{"compound": "SrScPd2Al", "space_group": "I-4m2", "method": "DFT (r2SCAN)", "remark": "metallic, and in good metals electrons carry most of the heat", "κel at room temperature from the Wiedemann–Franz relation [W/(m K)]": 26, "bulk/shear modulus ratio": 3.32, "longitudinal sound velocity [km s⁻¹]": 4.28, "S-wave velocity VS [km s⁻¹]": 1.98, "average elastic wave velocity vm [km s⁻¹]": 2.23, "Debye temperature (ΘD) [K]": 238, "κL,min [W/(m K)]": 0.59}
{"compound": "Y3RhAu2In3", "space_group": "P-62m", "method": "DFT (r2SCAN)", "remark": "metallic, and in good metals electrons carry most of the heat", "electronic contribution to the thermal conductivity (WF law, PBEsol with SOC, 300 K) [W/(m K)]": 13, "bulk/shear modulus ratio": 2.37, "longitudinal sound velocity [km s⁻¹]": 4.07, "S-wave velocity VS [km s⁻¹]": 2.11, "average elastic wave velocity vm [km s⁻¹]": 2.37, "Debye temperature (ΘD) [K]": 251, "κL,min [W/(m K)]": 0.58}
{"compound": "Ta5Nb3", "space_group": "P4/mmm", "method": "DFT (r2SCAN)", "remark": "metallic, and in good metals electrons carry most of the heat", "κel at room temperature from the Wiedemann–Franz relation [W/(m K)]": 40, "bulk/shear modulus ratio": 3.67, "longitudinal sound velocity [km s⁻¹]": 4.39, "S-wave velocity VS [km s⁻¹]": 1.96, "average elastic wave velocity vm [km s⁻¹]": 2.21, "Debye temperature (ΘD) [K]": 251, "κL,min [W/(m K)]": 0.67}
{"compound": "ErNi2P2", "space_group": "I4/mmm", "method": "DFT (r2SCAN)", "remark": "metallic, and in good metals electrons carry most of the heat", "κel at room temperature from the Wiedemann–Franz relation [W/(m K)]": 42, "bulk/shear modulus ratio": 1.77, "longitudinal sound velocity [km s⁻¹]": 5.83, "S-wave velocity VS [km s⁻¹]": 3.31, "average elastic wave velocity vm [km s⁻¹]": 3.67, "Debye temperature (ΘD) [K]": 458, "κL,min [W/(m K)]": 1.2}